formula & space group & case & functional & remark & result \\
\hline
Ca$_{2}$LaCu & P4mm, tetragonal & (110)-oriented surface, d$_{slab}$ = 7.6 Å & HISS+SOC & - & density of states within about 0.2 eV of the Fermi energy 0.877 states/eV per atom \\
NiPS & P21/c & (100) surface, 11.0 Å film & HSE & - & density of states within about 0.2 eV of the Fermi energy 0.503 states/eV per atom \\
Ti$_{8}$In & I4/mmm, tetragonal & (100)-oriented surface, d$_{slab}$ = 17.7 Å & GGA-PBEsol & - & density of states within about 0.2 eV of the Fermi energy 1.479 states/eV per atom \\
Nb$_{2}$CuZn$_{3}$ & P6$_{3}$/mmc, hexagonal & (10-10)-oriented surface, d$_{slab}$ = 8.7 Å & r²SCAN & - & density of states within about 0.2 eV of the Fermi energy 0.550 states/eV per atom \\
NbSn & Cmcm, orthorhombic & (001)-oriented surface, d$_{slab}$ = 11.1 Å & GGA-PBEsol & - & density of states within about 0.2 eV of the Fermi energy 0.550 states/eV per atom \\
CaScHf$_{2}$N$_{4}$ & Imma, orthorhombic & (110)-oriented surface, d$_{slab}$ = 9.1 Å & GGA-PBEsol & - & density of states within about 0.2 eV of the Fermi energy 0.143 states/eV per atom \\
Mg2MnNi3 & P63/mmc & (10-10) surface, 4.2 Å film & GGA-PBEsol & - & density of states within about 0.2 eV of the Fermi energy 0.808 states/eV per atom; spin polarization P close to the Fermi level -26.63 %; largest local magnetic moment (spin contribution) 3.062 Bohr magnetons \\
In2PAs & P4/mmm & (110) surface, 13.9 Å film & PBEsol+D3(BJ) & - & density of states within about 0.2 eV of the Fermi energy 0.658 states/eV per atom \\
Ca$_{2}$Pd$_{6}$Si & R-3m, rhombohedral & (0001)-oriented surface, d$_{slab}$ = 10.1 Å & HSE & - & density of states within about 0.2 eV of the Fermi energy 0.243 states/eV per atom \\
InBiO$_{2}$ & P6$_{3}$/mmc, hexagonal & (10-10)-oriented surface, d$_{slab}$ = 8.7 Å & HISS & - & density of states within about 0.2 eV of the Fermi energy 0.114 states/eV per atom \\
SrAu$_{5}$Zn & - & film with its surfaces parallel to the (100) planes, t ≈ 11 Å, outermost Au atoms replaced with Pt & GGA-PBEsol & doubtful & density of states within about 0.2 eV of the Fermi energy 0.319 states/eV per atom \\
Ni$_{3}$GeTe$_{2}$ & P6$_{3}$/mmc, hexagonal & two-dimensional structure, 1-layer & rVV10 & - & density of states within about 0.2 eV of the Fermi energy 0.634 states/eV per atom \\
Fe2Ge & - & (10-10) film, about 11 Å thick, with Pt for the outermost Fe & GGA-PBEsol & - & density of states within about 0.2 eV of the Fermi energy 0.760 states/eV per atom; spin polarization P close to the Fermi level -57.81 %; largest local magnetic moment (spin contribution) 2.483 Bohr magnetons \\
Mg2CuAl & - & (0001) film, about 13 Å thick (on the ordered crystal's own axes), with Zn for the outermost Mg & HLE17 & - & density of states within about 0.2 eV of the Fermi energy 0.312 states/eV per atom \\
Ba$_{3}$Al$_{2}$GeSi & - & film with its surfaces parallel to the (100) planes, approximately 11 Å thick, indexed in the ordered unit cell, with Zn on the outermost Al sites & GGA-PBEsol & - & density of states within about 0.2 eV of the Fermi energy 0.725 states/eV per atom \\
C40 TiSi2 & P6222 & (11-20) surface, 8.6 Å film & r²SCAN & - & density of states within about 0.2 eV of the Fermi energy 0.487 states/eV per atom \\
NbRu$_{5}$ & Cmmm, orthorhombic & - & WC & - & density of states within about 0.2 eV of the Fermi energy 1.058 states/eV per atom \\
NbZnGa & P4/nmm, tetragonal & (100)-oriented surface, d$_{slab}$ = 3.7 Å & optB88-vdW & doubtful & density of states within about 0.2 eV of the Fermi energy 0.726 states/eV per atom \\
Ta$_{4}$In & C2/m, monoclinic & (100)-oriented surface, d$_{slab}$ = 6.8 Å & r²SCAN+SOC & doubtful: the cells may differ in a second way, such as a distortion that only some of them made, so their differences needn't come from the stated change & density of states within about 0.2 eV of the Fermi energy 1.374 states/eV per atom \\
hexagonal close-packed Ba & - & (0001)-oriented surface, d$_{slab}$ = 10.7 Å & r²SCAN & - & density of states within about 0.2 eV of the Fermi energy 2.126 states/eV per atom \\
Y$_{5}$IrZn$_{4}$ & P4/mmm, tetragonal & (110)-oriented surface, d$_{slab}$ = 7.4 Å & GGA-PBEsol & - & density of states within about 0.2 eV of the Fermi energy 0.847 states/eV per atom \\
SrCo$_{2}$GeN & Cmcm, orthorhombic & (100)-oriented surface, d$_{slab}$ = 3.9 Å & HSE & - & density of states within about 0.2 eV of the Fermi energy 0.331 states/eV per atom \\
Ta$_{4}$Co$_{5}$ & I4/mmm, tetragonal & (100)-oriented surface, d$_{slab}$ = 4.0 Å & PBEsol+SOC & - & density of states within about 0.2 eV of the Fermi energy 1.284 states/eV per atom; largest local magnetic moment (spin contribution) 1.381 Bohr magnetons; maximum magnitude of the site-projected orbital moment 0.109 Bohr magnetons \\
WGe$_{2}$ & I4/mmm, tetragonal & (101)-oriented surface, d$_{slab}$ = 6.1 Å & GGA-PBEsol & - & density of states within about 0.2 eV of the Fermi energy 0.648 states/eV per atom \\